Calculated properties

formula	space group	functional	remark	mixing enthalpy with respect to C2/m KClF2 and C2/m KBrF2 [meV atom⁻¹]
K3Br2ClF6	No. 12	LDA	doubtful: it includes the strain energy of another functional's geometry	1.629